compound  system  functional  remark  ¹⁷O quadrupole coupling constant (C_Q) [MHz]  electric-field-gradient (EFG) asymmetry η
amorphous InGaZnO4 with a low mass density of 5.53 g cm⁻³  O atom (of a hydroxyl; neighbours Zn at 2.05 Å (which has 4 O), In at 2.16 Å (6 O), In at 2.57 Å (6 O); H at 0.968 Å; 0.97 Å from the defect) at interstitial H (charge +1; as a hydroxyl; nearest metals Zn at 2.4 Å, In at 2.6 Å, In at 2.7 Å, Ga at 2.9 Å and In at 3.4 Å)  r²SCAN  such values missed their lab check; a learned potential made the glass; includes a lasting rearrangement of the glass  -6.07  0.17